DFT results

Calculations on AsB (F-43m, #216) (under a constant hydrostatic tension of 2 GPa, in shear on (111) along [11-2], other stresses relaxed, stress and strain counted from the hydrostatic state) with r2SCAN yield a strain enthalpy (at 42% shear strain) of 549.1 meV/atom and a strain enthalpy (at 45.5% shear strain) of 610.9 meV/atom. Calculations on RuSi (Pm-3m) (under a constant hydrostatic tension of 2 GPa, in tension along [100], other stresses relaxed, stress and strain counted from the hydrostatic state) with r2SCAN yield a strain enthalpy (at 1% tensile strain) of 1.8 meV/atom, a strain enthalpy (at 2.5% tensile strain) of 10.6 meV/atom, a strain enthalpy (at 5% tensile strain) of 40.3 meV/atom and a strain enthalpy (at 7.5% tensile strain) of 84.6 meV/atom.